First-principles data

r2SCAN meta-GGA gives ZrTaC₂ (P4/mmm) a minimum Ta–C interatomic distance of 2.28 Å and a minimum Zr–C interatomic distance of 2.28 Å. r2SCAN+rVV10 predicts that PbIn₂Br₆ (R3) has a minimum In–Br interatomic distance of 2.65 Å and a minimum Pb–Br interatomic distance of 2.99 Å. r2SCAN meta-GGA predicts that AuGaSn (Cmc2₁) has a minimum Au–Ga interatomic distance of 2.60 Å and a minimum Au–Sn interatomic distance of 2.76 Å. r2SCAN meta-GGA predicts that BaSr2Si3O9 (P-1) has a minimum Si–O interatomic distance of 1.59 Å, a minimum Sr–O interatomic distance of 2.44 Å and a minimum Ba–O interatomic distance of 2.64 Å.